Calculated properties

PBEsol against the same mixture run on L21 Co2TaAl, compare: mixture finished: energy in PBEsol above the mixture of its competing phases = -72 meV per atom
PBEsol against the same mixture run on monoclinic Sn9Si16O30S20 (C2), compare: mixture finished: energy in PBEsol above the mixture of its competing phases = 27 meV per atom